compound  space group  functional  color coordinate L*  a* coordinate in CIELAB color space  b*  chroma C*
filled skutterudite SrFe4P12  -  r2SCAN  72  -2  -3  3
ScRh3P2  C2/m  r2SCAN  77  -1  3  3
Ag4InGa2  Cmmm  r2SCAN  88  -1  0.00  1
Sc2TiRh5Si2  P4/mbm  r2SCAN  75  0.00  -2  2
SnAs3  R-3m  r2SCAN  75  0.00  -2  2
TaRh6In5  Cmmm  r2SCAN  77  -2  0.00  2
NaZn5  P6/mmm  r2SCAN  86  0.00  1  1
BaCaRu2Si2  P4mm  r2SCAN  69  -3  2  4